Simulation summary

When SrAl2S4 (I422) is calculated with PET-MAD-S 1.6+D3(BJ) (machine-learned potential), the volume is 23.1 Å³/atom.
We ran r²SCAN+SOC on Hf3ScAg4 (I4mm) and found that its volume is 19.4 Å³/atom.